Within HSE06, Sr3Sb2O6 (space group R-3) is found to have a theoretical band gap of 4.0 eV. Within r2SCAN+rVV10, the (201) surface plane of CdZnIn4Se4S4 (space group P-4) is found to have a surface energy γ of 0.7 J m⁻². Within r2SCAN, the (100) surface plane of ScSnSbO6 (space group P42nm) is found to have a surface energy γ of 1.4 J m⁻². KC3ON4H (space group Fdd2) was studied in HSE06, where its theoretical band gap equals 3.8 eV. Within r2SCAN, zinc silicon nitride (space group Pca21) is found to have a net magnetic moment μ of 0.0 Bohr magnetons per atom. An Ag interstitial in MgSn2Se5 (space group P2/c) was studied in r2SCAN+rVV10 (remark: in a cell of 32 atoms, may include the filling of a band), where its binding energy Eb of one inserted Ag atom equals 0.11 eV. CuTa12Mo11O48 (space group Cmmm) was studied in r2SCAN+U, where its largest local moment equals 1.74 Bohr magnetons, its μ0M equals 0.00 T and its lowest energy among non-FM spin configurations, referenced to FM equals -48 meV per magnetic atom. silver tetrachlorogallate (space group P21/c) was studied in r2SCAN+rVV10, where its ΔHf equals -1.2 eV atom⁻¹.